DFT results

MACE-MPA-0 (machine-learned potential) run on Sc2Rh4ZnAl (P4/mmm) finished: shear modulus (Hill average) = 74.48 GPa, Young's modulus (Hill average) = 194.1 GPa, elastic constant C11 = 271.1 GPa, elastic constant C12 = 96.85 GPa, elastic constant C13 = 126.2 GPa, elastic constant C33 = 239.5 GPa
rVV10 run on Si3O4 (#14) finished: shear modulus (Hill average) = 77.22 GPa, Young's modulus (Hill average) = 174.3 GPa, Poisson's ratio (Hill average) = 0.128
MACE-MPA-0 (machine-learned potential) run on Co2WGe3 (#115), constrained to the Co2WSi3 lattice finished: shear modulus (Hill average) = 59.50 GPa, Young's modulus (Hill average) = 166.3 GPa, elastic constant C11 = 348.2 GPa, elastic constant C12 = 230.6 GPa, elastic constant C13 = 225.5 GPa, elastic constant C33 = 387.5 GPa
MACE-MPA-0 (machine-learned potential) run on Pt4Ni3Ga (#139) finished: shear modulus (Hill average) = 74.66 GPa, Young's modulus (Hill average) = 199.9 GPa, elastic constant C11 = 290.0 GPa, elastic constant C12 = 170.0 GPa, elastic constant C13 = 173.6 GPa, elastic constant C33 = 247.3 GPa
MACE-MPA-0 (machine-learned potential) run on Pt2MoTeSe5 (#8) (remark: doubtful: it relaxed to a cell whose proportions differ from the given one's by over 8%) finished: shear modulus (Hill average) = 11.09 GPa, Young's modulus (Hill average) = 29.21 GPa, Poisson's ratio (Hill average) = 0.317, longitudinal speed of sound in a polycrystal = 2.343 km/s, transverse speed of sound in a polycrystal = 1.212 km/s, elastic Debye temperature = 138.8 K
AM05 run on Be4FeGe (#216) finished: shear modulus (Hill average) = 101.8 GPa, Young's modulus (Hill average) = 251.5 GPa, elastic constant C11 = 357.5 GPa, elastic constant C12 = 59.16 GPa, elastic constant C44 = 78.42 GPa, Poisson's ratio (Hill average) = 0.236
PET-OMat-S (machine-learned potential) run on Mg2Cd5Se2Te5 (#160) finished: shear modulus (Hill average) = 13.81 GPa, Young's modulus (Hill average) = 36.79 GPa, elastic constant C11 = 58.34 GPa, elastic constant C12 = 27.30 GPa, elastic constant C13 = 23.75 GPa, elastic constant C33 = 63.30 GPa
SevenNet-0 (machine-learned potential) run on UCuAs2 (#129) finished: shear modulus (Hill average) = 27.20 GPa, Young's modulus (Hill average) = 75.24 GPa, elastic constant C11 = 154.6 GPa, elastic constant C12 = 107.0 GPa, elastic constant C13 = 82.07 GPa, elastic constant C33 = 127.3 GPa